DFT results

TPSS predicts that Y₃ScC₂Te₂ [P3m1, No. 156] (on the lattice of Y3ScC2Se2) has a density of states within about 0.2 eV of the Fermi energy of 0.155 states/eV per atom.
PET-OMat-S (machine-learned potential) predicts that Pd2B [Pnnm] (-1% uniaxial strain along [001]) (remark: without LO-TO splitting) has a highest-frequency Γ mode without LO–TO splitting of 576 cm⁻¹.